First-principles data

[MACE-MPA-0 (machine-learned potential)] In4GaAl2N7 in #8, Hg replacing In (site 1 of 4), 1-in-8 replacement: substitutional energy = 2.98 eV
[DFT (PBEsol)] TaCuZn2 in #99, Li replacing Zn (next to 4 Ta and 8 Zn), 1-in-16 replacement: substitutional energy = 0.40 eV
[DFT (r2SCAN)] YAuBi2 in #12: DOS near E_F (about ±0.4 eV) = 0.390 states/eV per atom
[HSE12s+SOC] Ta4NbMo2 in Cmmm: DOS near E_F (about ±0.4 eV) = 0.688 states/eV per atom, mixing energy relative to Ta4Nb3 and Ta4Mo3 in the P6/mmm structure = -8.717 meV/atom
[MS-PBEl] Fe3Pt2Pd in #123, (110) face, film 7.6 angstroms in thickness: DOS near E_F (about ±0.2 eV) = 0.864 states/eV per atom, spin polarization P close to the Fermi level = -52.71 %, largest local spin magnetic moment μ_spin = 3.262 μB
[DFT (r2SCAN)] CaY2As2 in #127, (100) face, film 7.8 angstroms in thickness: electron affinity = 3.31 eV
[PET-OMAD-S (machine-learned potential)] Ca4LaY3Te7S in P1, close pair: defect–defect interaction energy (negative if attractive) = -0.031 eV
[PBEsol+DMFT] YCoSb2 in #129, neutral Y vacancy, supercell of 32 atoms: largest screened d-shell local moment in the paramagnetic phase = 0.539 μB, largest instantaneous d-shell magnetic moment = 1.448 μB
[DFT (r2SCAN)] SrCa2Zn9 in #12, Na replacing Ca, 1-in-6 replacement: lattice parameter a = 9.534 Å, lattice parameter b = 5.496 Å, cell length c = 9.159 Å, mean dopant-site bond length (CN = 16) = 3.258 Å, per-atom volume change ΔV/V_0 = -0.562 %
[DFT (PBEsol)] Nb9Mo7 in #221, Sn replacing Nb (next to 7 Mo and 1 Nb), 1-in-18 replacement: substitutional energy = 0.76 eV
[hybrid DFT (HSE06)] Ge2Si10H3, two-dimensional structure, H → Br in the outermost H layer: calculated smallest direct gap = 1.680 eV
[DFT (PBEsol)] Na4Ag2I5Cl in #12 (remark: doubtful: the cell and its end members may not have kept one structure): mixing energy relative to Na2AgCl3 and Na2AgI3 in the Immm structure = 2.391 meV/atom
[optB88-vdW] WMo2ReS8 in #8 (remark: doubtful: it includes the strain energy of another functional's geometry): formation enthalpy = -0.90 eV/atom
[DFT (r2SCAN)] TiCoSn in #62, Zn replacing Sn, 1-in-8 replacement (remark: doubtful: the average over energy may be far from the value at the Fermi level itself, and can even change the other way): DOS near E_F (about ±0.4 eV) = 0.544 states/eV per atom
[PET-MAD-S 1.6 (machine-learned potential)] TiVGe in #62: modulus of rigidity (Hill average) = 80.10 GPa, E_VRH = 202.3 GPa, VRH Poisson's ratio = 0.263, polycrystalline longitudinal sound velocity = 6.286 km s⁻¹, speed of sound (shear waves, polycrystal) = 3.567 km s⁻¹, elastic-constant Debye temperature T_D = 478.0 K
[MACE-MPA-0 (machine-learned potential)] TaVMoC2 in #160: elastic constant C44 = 147.3 GPa, VRH Poisson's ratio = 0.293, polycrystalline longitudinal sound velocity = 7.236 km s⁻¹, speed of sound (shear waves, polycrystal) = 3.913 km s⁻¹, elastic-constant Debye temperature T_D = 576.0 K
[DFT (PBEsol)] Al2NP in #8, (010) face, film 3.5 angstroms in thickness: calculated E_gap = 2.72 eV
[DFT (PBEsol)] Hf3Pd2In3 in P-62m, (10-10) surface, 12.9 Å film: work function φ = 4.19 eV
[DFT (r2SCAN)] Nb5Te4 in I4/m, Y substituting for Nb (7-fold site), 1 in 15 (remark: doubtful: the cells may differ in a second way, such as a distortion that only some of them made, so their differences needn't come from the stated change): DOS near E_F (about ±0.4 eV) = 0.421 states/eV per atom
[HSE06+D3] Sn2ZnO3 in Pmmn: calculated smallest direct gap = 2.138 eV
[DFT (r2SCAN)] K4H3F in #139: calculated max. energy gap near E_F = 4.150 eV, calculated energy gap between occupied and unoccupied states = 4.150 eV
[r2SCAN+D3(BJ)] 2H-SnS2, two-dimensional structure, 5-layer: mean nearest-neighbour distance = 2.569 Å, z_max − z_min of the atomic positions = 26.79 Å, mean interlayer d-spacing = 5.965 Å
[DFT (r2SCAN)] Mg2Zn4S5Se in #8, neutral S vacancy (site 5 of 5), vs. pure elements, 36 atoms/cell: formation enthalpy = 4.11 eV
[DFT (PBEsol)] Cd2HgO3 in #44: lowest zone-centre optic mode frequency (negative when imaginary) = 29.72 cm-1
[DFT (r2SCAN)] LaNi3GaB in P-31m, neutral Ga vacancy, 36-atom cell: average displacement of first-nearest-neighbor atoms away from the defect site = 0.017 Å, largest host-atom relaxation distance = 0.526 Å
[DFT (r2SCAN)] Hg2Zn4S3Se3 in #1, Bi replacing S (site 2 of 3), 1-in-6 replacement: calculated max. energy gap near E_F = 0.246 eV, calculated energy gap between occupied and unoccupied states = 0.000 eV
[DFT (PBEsol)] Ca2Cu4ZnGe3 in #115, neutral Ge antisite on the Ca site, supercell of 30 atoms: DOS near E_F (about ±0.4 eV) = 0.395 states/eV per atom
[DFT (PBEsol)] Y4SnPTe2 in P2/m, S substituting for Te (site 1 of 2), 1 in 8: substitutional energy = -0.54 eV
[hybrid DFT (HSE06)] Be2SeTe in #122, (110) face, film 7.6 angstroms in thickness: IP = 6.17 eV
[rSCAN] Ta2WRu in Fm-3m (remark: doubtful): DOS near E_F (about ±0.4 eV) = 0.389 states/eV per atom
[hybrid DFT (HSE06)] Ba2HfS2Se2 in #139, (100) face, film 9.8 angstroms in thickness: calculated E_gap = 2.07 eV
[PET-OMAD-S (machine-learned potential)] AgPd5InSb in #107: maximum zone-centre vibrational frequency of the computational cell = 182.2 cm-1